DFT results

PBEsol gives CuAu-ordered InGaSb2 a mass density of 5.666 g/cm^3, a mean NN distance of 2.702 angstrom, an average distance from In to its 4 nearest neighbors of 2.793 angstrom and an average distance from Ga to its 4 nearest neighbors of 2.672 angstrom.

PBE gives triclinic Al5Ga7C3 (aluminum gallium carbide) [No. 1] a mass density of 3.692 g/cm^3, a mean NN distance of 2.094 angstrom, a unit cell dimension a of 7.343 angstrom, a b of 7.349 angstrom, a cell parameter along the c axis of 7.358 angstrom and a mean Ga NN distance of 2.283 angstrom.

PBE predicts that rhombohedral Na3SbSeS3 [No. 160] has a mass density of 3.061 g/cm^3, a mean NN distance of 2.603 angstrom, a unit cell dimension a of 10.21 angstrom, a cell parameter along the c axis of 6.601 angstrom, a mean S NN distance of 2.364 angstrom and a mean Se NN distance of 2.525 angstrom.

PBEsol predicts that Co4Ni3PtB4 [Amm2] has a mass density of 10.12 g/cm^3, a mean NN distance of 2.087 angstrom, a unit cell dimension a of 4.266 angstrom, a b of 7.090 angstrom, a cell parameter along the c axis of 7.054 angstrom and an average distance from Ni to its 15 nearest neighbors of 2.471 angstrom.

PBEsol predicts that monoclinic Al3InAsSb3 [No. 6] has a mass density of 4.587 g/cm^3, a mean NN distance of 2.593 angstrom, a unit cell dimension a of 7.493 angstrom, a b of 4.332 angstrom, a cell parameter along the c axis of 7.516 angstrom and a ∠(a, c) of the conventional cell of 109.3 deg.

PBEsol gives tetragonal YBiV2O8 (yttrium bismuth vanadium oxide) [No. 119] a mass density of 5.329 g/cm^3, a mean NN distance of 1.818 angstrom, a unit cell dimension a of 7.209 angstrom, a cell parameter along the c axis of 6.328 angstrom, an average distance from Bi to its 8 nearest neighbors of 2.421 angstrom and an average distance from Y to its 8 nearest neighbors of 2.370 angstrom.

PBEsol gives monoclinic BaSr2CdGe4Si [No. 8] a mass density of 5.421 g/cm^3, a mean NN distance of 2.779 angstrom, a unit cell dimension a of 12.41 angstrom, a b of 4.327 angstrom, a cell parameter along the c axis of 8.942 angstrom and a ∠(a, c) of the conventional cell of 108.4 deg.

PBE+D3(BJ) gives monoclinic Bi2Sb2Se3S3 [No. 8] a mass density of 6.316 g/cm^3, a mean NN distance of 2.739 angstrom, a unit cell dimension a of 18.86 angstrom, a b of 4.009 angstrom, a cell parameter along the c axis of 6.963 angstrom and a ∠(a, c) of the conventional cell of 96.68 deg.

PBEsol predicts that Al6VGaO12 [R3] has a mass density of 4.426 g/cm^3, a mean NN distance of 1.871 angstrom, a unit cell dimension a of 4.833 angstrom, a cell parameter along the c axis of 26.40 angstrom, an average distance from Ga to its 6 nearest neighbors of 2.002 angstrom and an average distance from V to its 6 nearest neighbors of 2.001 angstrom.

PBEsol gives trigonal Cs3SnPb2Br9 (cesium tin lead bromide) [No. 164] a mass density of 4.610 g/cm^3, a mean NN distance of 3.144 angstrom, a unit cell dimension a of 8.246 angstrom, a cell parameter along the c axis of 10.10 angstrom, an average distance from Pb to its 6 nearest neighbors of 2.935 angstrom and an average distance from Sn to its 6 nearest neighbors of 2.877 angstrom.

PBEsol gives In4PAs2Sb [Pm] a mass density of 5.443 g/cm^3, a mean NN distance of 2.621 angstrom, a unit cell dimension a of 7.529 angstrom, a b of 4.343 angstrom, a cell parameter along the c axis of 7.539 angstrom and a ∠(a, c) of the conventional cell of 109.5 deg.

PBE+D3(BJ) gives rhombohedral Bi3SbI12 [No. 146] a mass density of 5.646 g/cm^3, a mean NN distance of 3.066 angstrom, a unit cell dimension a of 7.494 angstrom, a cell parameter along the c axis of 41.21 angstrom, an average distance from Bi to its 6 nearest neighbors of 3.095 angstrom and an average distance from Sb to its 6 nearest neighbors of 3.039 angstrom.

PBEsol gives trigonal Sn3SiGeC3 [No. 156] a mass density of 6.124 g/cm^3, a mean NN distance of 2.034 angstrom, a unit cell dimension a of 3.240 angstrom, a cell parameter along the c axis of 14.70 angstrom, an average distance from Ge to its 4 nearest neighbors of 2.090 angstrom and an average distance from C to its 4 nearest neighbors of 1.972 angstrom.

PBE predicts that monoclinic Sr4HfZrO8 (strontium hafnium zirconium oxide) [No. 10] has a mass density of 5.824 g/cm^3, a mean NN distance of 2.228 angstrom, a unit cell dimension a of 6.085 angstrom, a b of 3.387 angstrom, a cell parameter along the c axis of 10.35 angstrom and a ∠(a, c) of the conventional cell of 90.05 deg.

PBEsol gives tetragonal Al2SbAs [No. 115] a mass density of 4.002 g/cm^3, a mean NN distance of 2.534 angstrom, an average distance from As to its 4 nearest neighbors of 2.501 angstrom and an average distance from Sb to its 4 nearest neighbors of 2.633 angstrom.

PBE predicts that Ge3Sn3Si2 [Cm] has a mass density of 4.521 g/cm^3, a mean NN distance of 2.525 angstrom, a unit cell dimension a of 10.55 angstrom, a b of 4.259 angstrom, a cell parameter along the c axis of 10.30 angstrom and a ∠(a, c) of the conventional cell of 90.04 deg.

PBE+D3(BJ) predicts that ZrNbSn4S6Se6 [P3m1] has a mass density of 5.353 g/cm^3, a mean NN distance of 2.618 angstrom, a unit cell dimension a of 3.668 angstrom, a cell parameter along the c axis of 35.27 angstrom, an average distance from Nb to its 6 nearest neighbors of 2.638 angstrom and an average distance from Zr to its 6 nearest neighbors of 2.671 angstrom.

r²SCAN gives ZrTi2NbB8 [Cmmm] a mass density of 5.535 g/cm^3, a mean NN distance of 1.976 angstrom, a unit cell dimension a of 6.170 angstrom, a b of 10.68 angstrom, a cell parameter along the c axis of 3.336 angstrom and an average distance from Nb to its 12 nearest neighbors of 2.445 angstrom.

PBEsol gives monoclinic CdZnMo2O8 (cadmium zinc molybdenum oxide) [No. 3] a mass density of 5.902 g/cm^3, a mean NN distance of 1.870 angstrom, a unit cell dimension a of 4.839 angstrom, a b of 5.847 angstrom, a cell parameter along the c axis of 4.949 angstrom and a ∠(a, c) of the conventional cell of 90.50 deg.

PBEsol predicts that monoclinic SnSi3Ge2N8 [No. 6] has a mass density of 4.577 g/cm^3, a mean NN distance of 1.776 angstrom, a unit cell dimension a of 7.853 angstrom, a b of 3.044 angstrom, a cell parameter along the c axis of 8.007 angstrom and a ∠(a, c) of the conventional cell of 119.3 deg.

PBE gives monoclinic GaScAl2O6 (gallium scandium aluminum oxide) [No. 14] a mass density of 4.340 g/cm^3, a mean NN distance of 1.849 angstrom, a unit cell dimension a of 7.941 angstrom, a b of 5.028 angstrom, a cell parameter along the c axis of 5.093 angstrom and a ∠(a, c) of the conventional cell of 95.21 deg.

PBEsol predicts that tetragonal intermetallic CuNi3Zn4 [No. 139] has a mass density of 8.887 g/cm^3, a mean NN distance of 2.513 angstrom, a unit cell dimension a of 5.269 angstrom, a cell parameter along the c axis of 6.745 angstrom, an average distance from Cu to its 12 nearest neighbors of 2.553 angstrom and an average distance from Ni to its 12 nearest neighbors of 2.553 angstrom.

PBE predicts that rhombohedral Cr3Mo3Si2 (chromium molybdenum silicide) [No. 155] has a mass density of 7.857 g/cm^3, a mean NN distance of 2.421 angstrom, a unit cell dimension a of 6.688 angstrom, a cell parameter along the c axis of 8.183 angstrom, an average distance from Cr to its 14 nearest neighbors of 2.743 angstrom and an average distance from Mo to its 14 nearest neighbors of 2.752 angstrom.

PBEsol gives orthorhombic Ca2HfZrS6 (calcium hafnium zirconium sulfide) [No. 26] a mass density of 4.319 g/cm^3, a mean NN distance of 2.563 angstrom, a unit cell dimension a of 3.685 angstrom, a b of 13.81 angstrom, a cell parameter along the c axis of 8.191 angstrom and an average distance from Zr to its 6 nearest neighbors of 2.547 angstrom.